Compound  Space group  Case  Functional  ω at 50% κ<sub>ph</sub> accumulation [cm-1]  ω at 90% κ<sub>ph</sub> accumulation [cm-1]
ordered In<sub>0.75</sub>Al<sub>0.25</sub>N  Cm, no. 8  temperature: 300 K  DFT (r2SCAN)  75  140